DFT (r2SCAN) run on CaSb2O4 in P2_1/m finished: mean atomic volume = 17.1 Å³ per atom